At the r²SCAN level, the (001) surface of Ta4HgBi2 (I4/mmm) shows a surface energy σ of 0.14 J m⁻².

At the r²SCAN level, the BaGa$_{4}$O$_{7}$ (21$\bar{3}$0) surface (P6$_{3}$/m, #176) shows a surface energy σ of 1.16 J m⁻².